First-principles data

Q: What does r2SCAN + T-matrix and Boltzmann transport give for Ni at the Mg position in rock-salt magnesium monoxide (neutral defect with 2 unpaired electrons) (remark: this method missed its lab check; leaves out scattering by the defect's spin or reorientation)?
A: The phononic thermal conductivity at room temperature with 1 × 10¹⁷ defects per cubic centimeter is 53.8 W m⁻¹ K⁻¹, the κ_L at room temperature with 1 × 10¹⁸ defects/cm³ is 53.6 W m⁻¹ K⁻¹, the phononic thermal conductivity at room temperature with 1 × 10¹⁹ defects per cubic centimetre is 52.6 W m⁻¹ K⁻¹, the lattice thermal conductivity at room temperature for a defect concentration of 1 × 10²⁰ cm⁻³ is 45.9 W m⁻¹ K⁻¹ and the phononic thermal conductivity at room temperature with 1 × 10²¹ defects per cubic centimetre is 29.0 W m⁻¹ K⁻¹.